Calculated properties

formula	space group	theory	remark	heat of formation [eV/atom]
LuNbCo4	F-43m	WC	doubtful: it includes the strain energy of another functional's geometry	-0.2